{"compound": "gaseous WHF2⁺", "system": "triplet, cation of: difluorohydridotungsten", "method": "r2SCAN-D4//ωB97X-D3(BJ)", "remark": "the singlet is spin-contaminated, so the true gap is probably about twice this", "ΔE_elec(singlet − triplet) [eV]": 0.25}
{"compound": "gaseous Rh(CNMe)⁺", "system": "triplet, cation of: (methyl isocyanide)rhodium", "method": "r2SCAN-D4//ωB97X-D3(BJ)", "remark": "the singlet is spin-contaminated, so the true gap is probably about twice this", "ΔE_elec(singlet − triplet) [eV]": 0.32}